GFN1-xTB (tight binding) run on altaite (PbTe) finished: longitudinal speed of sound in a polycrystal = 4.198 km/s, transverse speed of sound in a polycrystal = 2.320 km/s, elastic Debye temperature = 247.2 K [lab value: longitudinal speed of sound = 2900 m/s (NaCl type), transverse speed of sound = 1.61 km/s (300 K, ultrasonic pulse-echo), Debye temperature = 135.2 K (rocksalt, overall value, powder X-ray diffraction)]